DFT results

Co6CuGa5 [Immm] was studied in DFT (r2SCAN), where its volume equals 11.6 Å³ per atom. CuNi4InSe8 [F-43m, #216] was studied in DFT (r2SCAN), where its In 5p PDOS per atom integrated over occupied states equals 1.7, its Se 4p PDOS per atom integrated over occupied states equals 4.6 and its occupied Se 4p band centre relative to E_F equals -3.53 eV. BaSr2Cu3O6 [P4/mmm] was studied in r²SCAN+U, where its closest Cu–O contact distance equals 1.77 Å, its closest Sr–O contact distance equals 2.61 Å and its closest Ba–O contact distance equals 2.74 Å. SbH2Cl6 [C2/c, #15] was studied in r²SCAN+rVV10, where its closest H–Cl contact distance equals 1.30 Å and its closest Sb–Cl contact distance equals 2.35 Å. Within r²SCAN+U, CuZnP4O12 [C2/c, #15] is found to have a magnetic moment per atom of 0.00 μB/atom. AcAs2O6Cl [C2/c, #15] was studied in DFT (r2SCAN), where its energy above the convex hull equals 61 meV/atom, its E_coh per atom equals 4.71 eV atom⁻¹, its ρ equals 4.46 g/cc and its formation energy with SOC equals -1.946 eV atom⁻¹. C14 Laves phase Na2Ba [P63/mmc] was studied in DFT (r2SCAN), where its ε_2 at 3 eV excluding the intraband (Drude) term equals 2.1 and its ε_2 at 5 eV excluding the intraband (Drude) term equals 0.46. Within r²SCAN+U, Ni2CrO2(BO3) [Pbam] is found to have a magnetic moment per atom of 0.00 μB/atom. Within DFT (r2SCAN), Pd2SnGe [Pmc21, #26] is found to have a palladium 4d density of states at the Fermi energy per eV per palladium atom of 0.17, a tin 5s density of states at the Fermi energy per eV per tin atom of 0.064, a tin 5p density of states at the Fermi energy per eV per tin atom of 0.26, a germanium 4s density of states at the Fermi energy per eV per germanium atom of 0.093 and a germanium 4p density of states at the Fermi energy per eV per germanium atom of 0.27. BaY2S3 [P-3m1, #164] was studied in DFT (r2SCAN), where its bulk elastic modulus equals 77 GPa. Sr2Pd4Zn3Al [P-4m2, #115] was studied in DFT (r2SCAN), where its Sr-site V_zz equals -1.02 ×10²¹ V/m², its asymmetry parameter of the electric field gradient at Sr equals 0.37, its magnitude of the Sr quadrupole coupling constant equals 7.55 MHz, its highest NQR transition frequency for Sr equals 1.24 MHz, its Al-site V_zz equals -0.15 ×10²¹ V/m² and its asymmetry parameter of the electric field gradient at Al equals 0.00. Within DFT (r2SCAN), ZnCrO4 [Cmcm, #63] is found to have a C11 of 220 GPa, a C12 of 64.1 GPa, a C13 of 60.0 GPa, a C22 of 119 GPa, a C23 of 39.6 GPa and a C33 of 104 GPa. Within r²SCAN+U, Mn3V(PO4)4 [Pm, #6] is found to have a b-axis electron effective mass of 1.3 m₀, an electron effective mass along a direction 9° from the reciprocal axis c* of 2.8 m₀ and a m_e* (9° from [100]) of 16 m₀. Within r²SCAN+rVV10, CaBrCl [P3m1, #156] is found to have an average QTAIM charge of Ca of 1.58 e, an average QTAIM charge of Br of -0.77 e and an average QTAIM charge of Cl of -0.81 e. Within DFT (r2SCAN), Sr2Ag(PO4)2 [C2/m, #12] is found to have a largest on-site spin moment (sphere-integrated) of 0.44 Bohr magnetons. Within DFT (r2SCAN), Sr2Zn(SeO3)3 [P-1, #2] is found to have a B/G of 2.09, a longitudinal acoustic velocity of 4.12 km s⁻¹, a transverse speed of sound of 2.22 km s⁻¹, an average acoustic velocity of 2.48 km s⁻¹, a characteristic Debye temperature Θ of 299 K and a minimum lattice thermal conductivity κ_min of 0.78 W m-1 K-1. Ba4Sr4Ca5 [I4/m, #87] was studied in DFT (r2SCAN) (remark: metallic, and in good metals electrons carry most of the heat), where its B/G equals 2.31, its longitudinal acoustic velocity equals 2.70 km s⁻¹, its transverse speed of sound equals 1.42 km s⁻¹, its average acoustic velocity equals 1.58 km s⁻¹, its characteristic Debye temperature Θ equals 125 K and its minimum lattice thermal conductivity κ_min equals 0.22 W m-1 K-1. Pt2ZrO6 [P-31m] was studied in DFT (r2SCAN), where its Pt 5d PDOS per atom integrated over occupied states equals 7.6, its centre of gravity of the occupied Pt 5d states with respect to the top of the valence band equals -3.76 eV, its Zr 4d PDOS per atom integrated over occupied states equals 1.7, its centre of gravity of the occupied Zr 4d states with respect to the top of the valence band equals -4.05 eV, its O 2p PDOS per atom integrated over occupied states equals 4.9 and its centre of gravity of the occupied O 2p states with respect to the top of the valence band equals -3.77 eV. FeRuSi2 [P4/mmm] was studied in DFT (r2SCAN), where its absorption cross section per unit volume of a small sphere in water from 400 to 700 nm equals 11 μm²/μm³ and its absorption cross section per unit volume of a small sphere in water from 700 to 1350 nm equals 8.2 μm²/μm³. Rh2CrGe [I4/mmm, #139] was studied in DFT (r2SCAN), where its Fermi-level density of states equals 0.37 per eV per atom. Within DFT (r2SCAN), La3Cu2Sn2 [Immm] is found to have a bulk elastic modulus of 61 GPa. Within GW (G0W0@r²SCAN), CaLu2O4 [Fd-3m, #227] is found to have a quasiparticle weight at the valence band maximum of 0.77 and a quasiparticle weight at the conduction band minimum of 0.85. Sr2MgCuZn2 [Ibam, #72] was studied in DFT (r2SCAN), where its Fermi-level density of states equals 0.53 per eV per atom. Within DFT (r2SCAN), LaPuCd2As2O2 [P4mm, #99] is found to have an absolute value of the spin moment μ_S at the Pu site (SOC included) of 4.19 Bohr magnetons.